Calculated properties

Formula	Space group	Theory	Result
Ti₂Ni₃Si₄	Cmce, orthorhombic	r2SCAN meta-GGA	Bader partial charge averaged over Ti sites 1.37 e; Bader partial charge averaged over Ni sites -0.84 e; Bader partial charge averaged over Si sites -0.05 e
Ce₄UO₈S₂	R3̄m, rhombohedral	r2SCAN+rVV10	Bader partial charge averaged over Ce sites 2.23 e; Bader partial charge averaged over U sites 2.83 e; Bader partial charge averaged over O sites -1.24 e; Bader partial charge averaged over S sites -0.91 e
SrCu₂Zn	R3̄m, rhombohedral	r2SCAN meta-GGA	Bader partial charge averaged over Sr sites 1.34 e; Bader partial charge averaged over Cu sites -0.57 e; Bader partial charge averaged over Zn sites -0.20 e
Ca₄CuAg	C2/c, monoclinic	r2SCAN meta-GGA	Bader partial charge averaged over Ca sites 1.16 e; Bader partial charge averaged over Cu sites -2.14 e; Bader partial charge averaged over Ag sites -2.51 e
Mg₃Zn₇Ga₂	R3̄m, rhombohedral	r2SCAN meta-GGA	Bader partial charge averaged over Mg sites 1.56 e; Bader partial charge averaged over Zn sites -0.51 e; Bader partial charge averaged over Ga sites -0.54 e
Cu5Au4Al	P-1	r2SCAN meta-GGA	Bader partial charge averaged over Cu sites 0.20 e; Bader partial charge averaged over Au sites -0.72 e; Bader partial charge averaged over Al sites 1.86 e
Yb₅Ni₄Sn₁₀	P4/mbm, tetragonal	r2SCAN meta-GGA	Bader partial charge averaged over Yb sites 1.37 e; Bader partial charge averaged over Ni sites -0.63 e; Bader partial charge averaged over Sn sites -0.43 e
LiBH3	C2/m	r2SCAN meta-GGA	Bader partial charge averaged over Li sites 0.91 e; Bader partial charge averaged over B sites 1.18 e; Bader partial charge averaged over H sites -0.69 e